{"compound": "the gas-phase protolysis SiF3NH2 + NH3 → SiF2(NH2)2 + HF", "method": "ωB97M-V//ωB97X-D3(BJ)", "Eckart κ(T) for the highest transition state at T = 100 °C": 1.4, "Eckart κ(T) for the highest transition state at T = 200 °C": 1.2, "Eckart κ(T) for the highest transition state at T = 300 °C": 1.2, "Eckart κ(T) for the highest transition state at T = 400 °C": 1.1}
{"compound": "gas-phase oxidative addition of CH₄ at Ir(C₂H₄)(acac) to form IrH(C₂H₄)(acac)(CH₃)", "system": "acac: acetylacetonate", "method": "ωB97M-V//ωB97X-D3(BJ)", "Eckart κ(T) for the highest transition state at T = 100 °C": 1, "Eckart κ(T) for the highest transition state at T = 200 °C": 1, "Eckart κ(T) for the highest transition state at T = 300 °C": 1, "Eckart κ(T) for the highest transition state at T = 400 °C": 1}
{"compound": "addition RuOF₄(g) + HI(g) → Ru(OH)F₄I(g)", "method": "ωB97M-V//ωB97X-D3(BJ)", "remark": "spin-contaminated", "ratio of the Eckart tunneling-corrected to the uncorrected rate constant at 100 °C (highest TS, singlet pathway)": 7.5, "ratio of the Eckart tunneling-corrected to the uncorrected rate constant at 200 °C (highest TS, singlet pathway)": 2.9, "ratio of the Eckart tunneling-corrected to the uncorrected rate constant at 300 °C (highest TS, singlet pathway)": 2, "ratio of the Eckart tunneling-corrected to the uncorrected rate constant at 400 °C (highest TS, singlet pathway)": 1.6}
{"compound": "W(OH)₃Br₂ + H₂O → W(OH)₄Br + HBr (gas-phase protonolysis)", "method": "ωB97M-V//ωB97X-D3(BJ)", "Eckart κ(T) for the highest transition state at T = 100 °C": 1, "Eckart κ(T) for the highest transition state at T = 200 °C": 1, "Eckart κ(T) for the highest transition state at T = 300 °C": 1, "Eckart κ(T) for the highest transition state at T = 400 °C": 1}
{"compound": "metathesis reaction SiHCl(CH₃)₂ + BH₃ → SiH₂ClCH₃ + BH₂CH₃ in the gas phase", "method": "ωB97M-V//ωB97X-D3(BJ)", "Eckart κ(T) for the highest transition state at T = 100 °C": 1, "Eckart κ(T) for the highest transition state at T = 200 °C": 1, "Eckart κ(T) for the highest transition state at T = 300 °C": 1, "Eckart κ(T) for the highest transition state at T = 400 °C": 1}
{"compound": "gas-phase ligand exchange Ni(acac)2 + Al(CH3)3 → Ni(acac)(CH3) + Al(acac)(CH3)2", "system": "acac: acetylacetonate", "method": "ωB97M-V//ωB97X-D3(BJ)", "Eckart κ(T) for the highest transition state at T = 100 °C": 1, "Eckart κ(T) for the highest transition state at T = 200 °C": 1, "Eckart κ(T) for the highest transition state at T = 300 °C": 1, "Eckart κ(T) for the highest transition state at T = 400 °C": 1}
{"compound": "Nb(CH₃)₃Cl₂ + N₂H₄ → Nb(NH₂NH)(CH₃)₃Cl + HCl (gas-phase protonolysis)", "method": "ωB97M-V//ωB97X-D3(BJ)", "Eckart κ(T) for the highest transition state at T = 100 °C": 1.3, "Eckart κ(T) for the highest transition state at T = 200 °C": 1.2, "Eckart κ(T) for the highest transition state at T = 300 °C": 1.1, "Eckart κ(T) for the highest transition state at T = 400 °C": 1.1}
{"compound": "RuCl(CO)₃ + CH₃Cl abstraction channel of the gas-phase RuCl₂(CO)₃ + CH₃ reaction", "method": "ωB97M-V//ωB97X-D3(BJ) (ωB97X-V for some structures)", "Eckart κ(T) for the highest transition state at T = 100 °C": 1.3, "Eckart κ(T) for the highest transition state at T = 200 °C": 1.2, "Eckart κ(T) for the highest transition state at T = 300 °C": 1.1, "Eckart κ(T) for the highest transition state at T = 400 °C": 1.1}
{"compound": "the gas-phase protolysis MoH2(O)Cl2 + H2 → MoH3(O)Cl + HCl", "method": "ωB97M-V//ωB97X-D3(BJ) (ωB97X-V for some structures)", "Eckart κ(T) for the highest transition state at T = 100 °C": 1.4, "Eckart κ(T) for the highest transition state at T = 200 °C": 1.2, "Eckart κ(T) for the highest transition state at T = 300 °C": 1.2, "Eckart κ(T) for the highest transition state at T = 400 °C": 1.1}
{"compound": "RhClI₂ + HI → RhI₃ + HCl (gas-phase protonolysis)", "method": "ωB97M-V//ωB97X-D3(BJ)", "Eckart κ(T) for the highest transition state at T = 100 °C": 1, "Eckart κ(T) for the highest transition state at T = 200 °C": 1, "Eckart κ(T) for the highest transition state at T = 300 °C": 1, "Eckart κ(T) for the highest transition state at T = 400 °C": 1}
{"compound": "the gas-phase abstraction Co(EtCp)2 + CH3 → Co(cyclo[C(CHCH3)CHCHCHCH])(EtCp) + CH4", "method": "ωB97M-V//ωB97X-D3(BJ)", "Eckart κ(T) for the highest transition state at T = 100 °C": 4.8, "Eckart κ(T) for the highest transition state at T = 200 °C": 2.6, "Eckart κ(T) for the highest transition state at T = 300 °C": 1.9, "Eckart κ(T) for the highest transition state at T = 400 °C": 1.6}
{"compound": "TiBr₃Cl + HCl → TiBr₂Cl₂ + HBr (gas-phase protonolysis)", "method": "ωB97M-V//ωB97X-D3(BJ)", "Eckart κ(T) for the highest transition state at T = 100 °C": 1.2, "Eckart κ(T) for the highest transition state at T = 200 °C": 1.1, "Eckart κ(T) for the highest transition state at T = 300 °C": 1.1, "Eckart κ(T) for the highest transition state at T = 400 °C": 1}
{"compound": "NiCl₂ + SiH₂Cl₂ → Ni(SiHCl₂)Cl + HCl (silylation, gas phase)", "method": "ωB97M-V//ωB97X-D3(BJ) (ωB97X-V for some structures)", "ratio of the Eckart tunneling-corrected to the uncorrected rate constant at 100 °C (highest TS, singlet pathway)": 1, "ratio of the Eckart tunneling-corrected to the uncorrected rate constant at 200 °C (highest TS, singlet pathway)": 1, "ratio of the Eckart tunneling-corrected to the uncorrected rate constant at 300 °C (highest TS, singlet pathway)": 1, "ratio of the Eckart tunneling-corrected to the uncorrected rate constant at 400 °C (highest TS, singlet pathway)": 1}
{"compound": "SiF(OCH₃)₃ + CH₃OH → Si(OCH₃)₄ + HF (gas-phase protonolysis)", "method": "ωB97M-V//ωB97X-D3(BJ)", "Eckart κ(T) for the highest transition state at T = 100 °C": 1.2, "Eckart κ(T) for the highest transition state at T = 200 °C": 1.1, "Eckart κ(T) for the highest transition state at T = 300 °C": 1.1, "Eckart κ(T) for the highest transition state at T = 400 °C": 1}
{"compound": "gas-phase reaction Sb(N(CH₃)₂)3 + Al(CH₃)₃ → Sb(N(CH₃)₂)2(CH₃) + Al(N(CH₃)₂)(CH₃)₂", "method": "ωB97M-V//ωB97X-D3(BJ)", "Eckart κ(T) for the highest transition state at T = 100 °C": 1, "Eckart κ(T) for the highest transition state at T = 200 °C": 1, "Eckart κ(T) for the highest transition state at T = 300 °C": 1, "Eckart κ(T) for the highest transition state at T = 400 °C": 1}
{"compound": "gas-phase protolysis Ru(Me-amd)2(CO)2 + (CH3)2NNH2 → Ru(CH3N(CH3)NH)(Me-amd)(CO)2 + HMe-amd", "system": "HMe-amd: N,N'-dimethylacetamidine, Me-amd: N,N'-dimethylacetamidinate", "method": "ωB97M-V//ωB97X-D3(BJ)", "Eckart κ(T) for the highest transition state at T = 100 °C": 1, "Eckart κ(T) for the highest transition state at T = 200 °C": 1, "Eckart κ(T) for the highest transition state at T = 300 °C": 1, "Eckart κ(T) for the highest transition state at T = 400 °C": 1}
{"compound": "the gas-phase protolysis Ti(N(CH3)2)4 + H2O2 → Ti(N(CH3)2)3(OOH) + HN(CH3)2", "method": "ωB97M-V//ωB97X-D3(BJ)", "Eckart κ(T) for the highest transition state at T = 100 °C": 1, "Eckart κ(T) for the highest transition state at T = 200 °C": 1, "Eckart κ(T) for the highest transition state at T = 300 °C": 1, "Eckart κ(T) for the highest transition state at T = 400 °C": 1}
{"compound": "the gas-phase abstraction BBr3 + GeH3 → BBr2 + GeH3Br", "method": "ωB97M-V//ωB97X-D3(BJ)", "Eckart κ(T) for the highest transition state at T = 100 °C": 1, "Eckart κ(T) for the highest transition state at T = 200 °C": 1, "Eckart κ(T) for the highest transition state at T = 300 °C": 1, "Eckart κ(T) for the highest transition state at T = 400 °C": 1}
{"compound": "gas-phase protolysis Ti(N(CH3)2)3Cp + HCOOH → Ti(N(CH3)2)3(HCOO) + CpH", "method": "ωB97M-V//ωB97X-D3(BJ)", "Eckart κ(T) for the highest transition state at T = 100 °C": 4.9, "Eckart κ(T) for the highest transition state at T = 200 °C": 2.5, "Eckart κ(T) for the highest transition state at T = 300 °C": 1.8, "Eckart κ(T) for the highest transition state at T = 400 °C": 1.5}